According to PBE0-D3(BJ)//ωB97X-D3(BJ), dissociative electron attachment to gas-phase CuCl(PF3) forming PF3⁻ and CuCl (remark: not checked against measurements) has a thermochemical threshold energy at 0 K of 1.82 eV.
According to ωB97M-V//ωB97X-D3(BJ), the gas-phase ion-pair formation e⁻ + ZnCl(dmp) → ZnCl⁻ + dmp⁺ (rearranged) + e⁻ (dmp: 3-dimethylaminopropyl) (remark: not checked against measurements) has a thermochemical threshold energy at 0 K of 6.38 eV.
At the ωB97M-V//ωB97X-D3(BJ) level, the gas-phase ion-pair formation e⁻ + SiF2(SMe) → SiF2⁺ + SMe⁻ + e⁻ (remark: not checked against measurements) shows a thermochemical threshold energy at 0 K of 10.45 eV.
At the CCSD(T)//ωB97X-D3(BJ) level, the gas-phase dissociative electron attachment e⁻ + TeEtF → TeEt + F⁻ (remark: not checked against measurements) shows a thermochemical threshold energy at 0 K of 0.26 eV.
At the ωB97M-V//ωB97X-D3(BJ) level, the formation of the PbCl⁺/Cl⁻ ion pair in electron collisions with free PbCl2 molecules (remark: not checked against measurements) shows a thermochemical threshold energy at 0 K of 7.21 eV.
According to PBE0-D3(BJ)//ωB97X-D3(BJ), the gas-phase dissociative ionization e⁻ + SnCl3(OMe) → SnCl3 + OCH3⁺ (rearranged) + 2 e⁻ (remark: not checked against measurements) has a thermochemical threshold energy at 0 K of 10.18 eV.
According to B2GP-PLYP-D3(BJ)//ωB97X-D3(BJ), the gas-phase ion-pair formation e⁻ + Mo(MeCp)(CO) → Mo(CO)⁺ + MeCp⁻ + e⁻ (remark: not checked against measurements; a ground state's spin is unsure; spin-contaminated) has a thermochemical threshold energy at 0 K of 9.12 eV.
At the r2SCAN-D4//ωB97X-D3(BJ) level, the gas-phase ion-pair formation e⁻ + Sn(OtBu)4 → Sn(OtBu)3⁻ + OtBu⁺ (rearranged) + e⁻ (remark: not checked against measurements) shows a thermochemical threshold energy at 0 K of 6.17 eV.
According to CCSD(T)//ωB97X-D3(BJ), the gas-phase dissociative ionization e⁻ + iPr-fmd → (CH3)2CHNCNCH(CH3)2 + H⁺ + 2 e⁻ (parent molecule: the neutral radical of the N,N'-diisopropylformamidinato ligand) (remark: not checked against measurements) has a thermochemical threshold energy at 0 K of 15.04 eV.
At the ωB97M-V//ωB97X-D3(BJ) level, the reaction RuO3F2(g) + e⁻ → RuO3F⁺(g) + F(g) + 2e⁻ (remark: not checked against measurements; unsure, as CCSD(T) disagrees; the double hybrid and the other functionals disagree; spin-contaminated) shows a thermochemical threshold energy at 0 K of 12.26 eV.
According to CCSD(T)//ωB97X-D3(BJ), the formation of the Ga(NH2)2⁺/Cl⁻ ion pair in electron collisions with free GaCl(NH2)2 molecules (remark: not checked against measurements) has a thermochemical threshold energy at 0 K of 7.71 eV.
At the r2SCAN-D4//ωB97X-D3(BJ) level, dissociative electron attachment to gas-phase AgCl(C2H4) yielding Cl⁻ and Ag(C2H4) (remark: not checked against measurements) shows a thermochemical threshold energy at 0 K of 0.77 eV.
At the B2GP-PLYP-D3(BJ)//ωB97X-D3(BJ) level, the gas-phase dissociative electron attachment e⁻ + GaMe2(dmae) → GaMe2⁻ + dmae (dmae: 2-dimethylaminoethoxo) (remark: not checked against measurements) shows a thermochemical threshold energy at 0 K of 3.99 eV.
According to B2GP-PLYP-D3(BJ)//ωB97X-D3(BJ), the gas-phase dissociative ionization e⁻ + SnH2(SiH3) → SnH(SiH3)⁺ (rearranged) + H + 2 e⁻ (remark: not checked against measurements) has a thermochemical threshold energy at 0 K of 9.35 eV.
According to CCSD(T)//ωB97X-D3(BJ), the gas-phase dissociative electron attachment e⁻ + TiF2(NH3) → TiF(NH3) + F⁻ (remark: not checked against measurements; a ground state's spin is unsure) has a thermochemical threshold energy at 0 K of 3.54 eV.
At the PBE0-D3(BJ)//ωB97X-D3(BJ) level, the gas-phase dissociative ionization e⁻ + Hf(OMe)4(PH3) → Hf(OMe)4 + PH3⁺ + 2 e⁻ (remark: not checked against measurements) shows a thermochemical threshold energy at 0 K of 9.83 eV.